Within DFT (r2SCAN), MoPd12Sn3 (space group P4/mmm) is found to have an absolute local spin moment on Mo including SOC of 1.08 μ_B and a net spin magnetisation including spin-orbit coupling of 1.34 μB per formula unit.
Within DFT (r2SCAN), Mn2Pd2Au5 (space group Cc) is found to have an absolute local spin moment on Mn including SOC of 4.27 μ_B.